{"formula": "BiCu₂SbS₄", "sg": "Pmn2₁, orthorhombic", "xc": "r2SCAN+rVV10", "bulk modulus [GPa]": 59}
{"formula": "BiOF", "sg": "Pbcm, orthorhombic", "xc": "r2SCAN+D4", "bulk modulus [GPa]": 66}
{"formula": "Si2Te2SeS", "sg": "C2", "xc": "r2SCAN+rVV10", "bulk modulus [GPa]": 22}
{"formula": "La₄Si₂TeS", "sg": "R3̄m, rhombohedral", "xc": "r2SCAN+rVV10", "bulk modulus [GPa]": 61}
{"formula": "LaB₂C₂", "sg": "P4/mbm, tetragonal", "xc": "DFT (r2SCAN)", "bulk modulus [GPa]": 169}
{"formula": "TiRhZn", "sg": "P3̄m1, trigonal", "xc": "DFT (r2SCAN)", "bulk modulus [GPa]": 172}
{"formula": "LiB₃₈N₃₈", "sg": "P3̄, trigonal", "xc": "r2SCAN+rVV10", "bulk modulus [GPa]": 147}
{"formula": "BiO₂", "sg": "Pna2₁, orthorhombic", "xc": "r2SCAN+rVV10", "bulk modulus [GPa]": 82}
{"formula": "LiAgAu2Ti2O6", "sg": "C2/m", "xc": "DFT (r2SCAN)", "bulk modulus [GPa]": 129}
{"formula": "A15 Ta₃Sb", "xc": "DFT (r2SCAN)", "bulk modulus [GPa]": 199}
{"formula": "KBa₂ReO₆", "sg": "P2₁/c, monoclinic", "xc": "DFT (r2SCAN)", "bulk modulus [GPa]": 75}
{"formula": "IrSiTe", "sg": "Pbca, orthorhombic", "xc": "r2SCAN+rVV10", "bulk modulus [GPa]": 151}
{"formula": "KPaO₃", "sg": "Pm3̄m, cubic", "xc": "r2SCAN+rVV10", "bulk modulus [GPa]": 147}
{"formula": "Ti₂WNi", "sg": "Fm3̄m, cubic", "xc": "DFT-PBEsol", "bulk modulus [GPa]": 191}
{"formula": "ZrSn₂O₆", "sg": "P3̄1m, trigonal", "xc": "DFT (r2SCAN)", "bulk modulus [GPa]": 202}
{"formula": "Li₂MgNiAs₂", "sg": "I4̄2d, tetragonal", "xc": "r2SCAN+rVV10", "bulk modulus [GPa]": 55}
{"formula": "SrZn11", "sg": "I41/amd", "xc": "r2SCAN+rVV10", "bulk modulus [GPa]": 86}
{"formula": "La3NiAlS7", "sg": "P63", "xc": "DFT (r2SCAN)", "bulk modulus [GPa]": 59}
{"formula": "CuAl₂VN₄", "sg": "I4̄2m, tetragonal", "xc": "DFT (r2SCAN)", "bulk modulus [GPa]": 202}
{"formula": "Ca₃CdO₄", "sg": "P3̄m1, trigonal", "xc": "r2SCAN+rVV10", "bulk modulus [GPa]": 128}
{"formula": "Li₇NbO₆", "sg": "R3, rhombohedral", "xc": "DFT (r2SCAN)", "bulk modulus [GPa]": 102}
{"formula": "Gd₂IrTe", "sg": "Pnma, orthorhombic", "xc": "r2SCAN+rVV10", "bulk modulus [GPa]": 78}
{"formula": "Gd₂Ge₂O₇", "sg": "P1, triclinic", "xc": "DFT (r2SCAN)", "bulk modulus [GPa]": 121}
{"formula": "LiVSiS₃", "sg": "P3̄1m, trigonal", "xc": "r2SCAN+rVV10", "bulk modulus [GPa]": 59}